We ran r²SCAN on V2IrPd3 (Pmm2, orthorhombic) and found that its avg. Bader vol. (V) is 9.8 Å³, its avg. Bader vol. (Ir) is 17.7 Å³ and its avg. Bader vol. (Pd) is 16.0 Å³.

When C27H29NO6S (P1, triclinic) is calculated with r2SCAN+rVV10, the avg. Bader vol. (C) is 9.8 Å³, the avg. Bader vol. (H) is 6.4 Å³, the avg. Bader vol. (O) is 15.1 Å³, the avg. Bader vol. (N) is 13.3 Å³ and the avg. Bader vol. (S) is 6.8 Å³.

When Sr2Mg6Ga3 (P-62m) is calculated with r²SCAN, the avg. Bader vol. (Sr) is 22.1 Å³, the avg. Bader vol. (Mg) is 14.1 Å³ and the avg. Bader vol. (Ga) is 51.9 Å³.

When HfZr2Pd5 (Pbam, orthorhombic) is calculated with r²SCAN, the avg. Bader vol. (Hf) is 13.3 Å³, the avg. Bader vol. (Zr) is 13.6 Å³ and the avg. Bader vol. (Pd) is 19.8 Å³.